Q: What does r2SCAN+rVV10 give for a shorted capacitor of polar (Pca21) Hf0.5Zr0.5O2 (001) between Ti-ended TiN(111) electrodes (8 cation planes thick, ordered alloy, rock-salt TiN strained to fit the film, abrupt single-domain model, polarization counted from cubic fluorite, with 1/6 O added for each outermost cation at its top interface, polarized away from the top interface, at the interface that the polarization points away from) (remark: not checked against measurements; the film became distorted at an interface)?
A: The areal number density of film O to electrode Ti contacts is 26.5 per nm², the minimum distance between O in the film and Ti in the electrode is 2.09 Å, the average O(film)–Ti(electrode) contact distance is 2.17 Å, the areal number density of film Zr to electrode Ti contacts is 12.6 per nm², the minimum distance between Zr in the film and Ti in the electrode is 2.88 Å and the average Zr(film)–Ti(electrode) contact distance is 3.41 Å.